According to r2SCAN+SOC, CsK(SH)2 (Pm) has a spin splitting ΔE_VB of 0.00 meV, an α (VB spin splitting) of 0.12 eV Å and a conduction-band spin splitting of 0.00 meV.